- Si₂CGe (P3m1), As_{C} center (site 2 of 2), 1 in 8: GFN1-xTB (tight binding) electronic DOS in a window of about ±0.4 eV centered on the Fermi energy 0.109 states/eV per atom
- TaNbS₃Se (P3m1): PBE (remark: doubtful) electronic DOS in a window of about ±0.4 eV centered on the Fermi energy 0.646 states/eV per atom
- Sn₄As₃P (Pm-3m): PBE electronic DOS in a window of about ±0.4 eV centered on the Fermi energy 0.366 states/eV per atom
- AlB2-type tantalum diboride (P6/mmm), Oᵢ× center, 24-atom cell: PBEsol electronic DOS in a window of about ±0.4 eV centered on the Fermi energy 0.275 states/eV per atom
- Si₈C₇Ge (Pm), V_{Si}× center (site 4 of 8), 32-atom cell: PBE electronic DOS in a window of about ±0.4 eV centered on the Fermi energy 0.133 states/eV per atom
- face-centered cubic metallic silver, Cᵢ× center, 27-atom cell: rev-vdW-DF2 (remark: doubtful) electronic DOS in a window of about ±0.4 eV centered on the Fermi energy 0.317 states/eV per atom
- Ta2W2GeSi7 (Imm2), neutral Si vacancy (site 4 of 7), 24-atom cell: LDA electronic DOS in a window of about ±0.4 eV centered on the Fermi energy 0.382 states/eV per atom
- tantalum niobium vanadium nitride (Ta₂Nb₃VN₆) (P3): BLYP electronic DOS in a window of about ±0.4 eV centered on the Fermi energy 0.246 states/eV per atom, mixing energy relative to Ta₅VN₆ and Nb₅VN₆ in the P-6 structure 4.066 meV/atom
- Ga₇AsSb₆ (Cm), S_{Sb} center (site 3 of 6), 1 in 18: r2SCAN+rVV10 (remark: doubtful) electronic DOS in a window of about ±0.4 eV centered on the Fermi energy 0.087 states/eV per atom
- TaMo (Cmmm), Mn substituting for Mo, 25% Mn: PBE electronic DOS in a window of about ±0.4 eV centered on the Fermi energy 0.709 states/eV per atom
- Hf5CN4 (I4/m), neutral H interstitial, 30-atom cell: PBE electronic DOS in a window of about ±0.4 eV centered on the Fermi energy 0.271 states/eV per atom
- intermetallic AuCuSn₂ (R3): TPSS electronic DOS in a window of about ±0.4 eV centered on the Fermi energy 0.350 states/eV per atom